First-principles data

crystal & space group & case & functional & remark & surface energy σ [J/m2] \\
\hline
Cd4FeOSe4 & I-4 & (100) surface, 13.6 Å film & GGA-PBEsol & - & 0.60 \\
TiCo intermetallic & Pnma & (100)-oriented surface, thickness t = 5.2 Å & HISS & doubtful: it includes the strain energy of another functional's geometry & 2.59 \\
Ag$_4$Al$_5$ intermetallic & I4/mmm & (100)-oriented surface, thickness t = 17.1 Å & DFT-LDA & doubtful: it includes the strain energy of another functional's geometry & 1.07 \\
CaMgCu intermetallic & Pbcm & (100)-oriented surface, thickness t = 5.7 Å & MACE-MPA-0 (machine-learned potential) & - & 0.55 \\
CdGa$_4$Bi$_4$S (cadmium gallium bismuth sulfide) & R3m & (010)-oriented surface, thickness t = 8.9 Å & r²SCAN & - & 0.35 \\
NbV$_4$Mn$_5$ intermetallic & P4/mmm & (110)-oriented surface, thickness t = 6.1 Å & PET-OMat-S (machine-learned potential) & - & 2.71 \\
ordered Sn$_{0.4}$Ge$_{0.6}$Se$_{0.2}$Te$_{0.8}$ & Imm2 & (100)-oriented surface, thickness t = 8.4 Å & PET-OMat-S (machine-learned potential) & - & 0.19 \\
WCrB (tungsten chromium boride) & Immm & (100)-oriented surface, thickness t = 4.6 Å & HISS & doubtful: it includes the strain energy of another functional's geometry & 4.59 \\
LaAl$_3$O$_6$ (lanthanum aluminum oxide) & C2/c & (001)-oriented surface, thickness t = 8.2 Å & r²SCAN & - & 1.73 \\
Co$_2$AgCu intermetallic & R$\bar{3}$m & (11$\bar{2}$0)-oriented surface, thickness t = 7.7 Å & EAM (force field) & - & 1.50 \\
gallium(II) oxide & P4$_1$2$_1$2 & (001)-oriented surface, thickness t = 13.5 Å & GGA-PBEsol & - & 1.61 \\
V$_4$MoMn$_5$ intermetallic & P4/mmm & (110)-oriented surface, thickness t = 6.0 Å & r²SCAN+rVV10 & doubtful: it includes the strain energy of another functional's geometry & 2.59 \\